DFT results

Crystal, Space group, Case, Theory, Computed band gap [eV], measured
Ga₃Al₂P₄As, R3m, ε_biax = +1% in the (0001) plane, HSE06 hybrid DFT, 2.0, -
AlGaNb₂O₈, Cm, -, DFT (PBEsol), 3.5, -
BaBi₂O₆, P3̄1m, -, HISS, 3.4, optical gap = 2.6 eV (diffuse reflectance)
La₂PdNiSn₂, P6̄m2, -, HSE06 hybrid DFT, 0.0, -
1T-tantalum(IV) selenide, P3̄m1, -, HSE03, 0.0, "TaSe2 (phase not stated): band gap = 0 eV (a metal, no gap)"
SrZrO3, Cmcm, -, DFT (PBEsol), 3.5, -
C₂Cl₄N₃P, Cmcm, at p = 8 GPa, evGW0@PBEsol, 5.3, -
K₄Li₂AlGaP₄, I222, -, HSE06 hybrid DFT, 2.5, -
Fe₆Al₂PN, C2/m, -, r2SCAN meta-GGA, 0.0, -
wurtzite magnesium monosulfide, P6₃mc, -, r2SCAN meta-GGA, 4.2, -
Co3AlS4, I-42m, -, DFT (PBEsol), 0.0, -
NbPt₂SSe₅, Cm, -, HSE06+D3(BJ), 0.0, -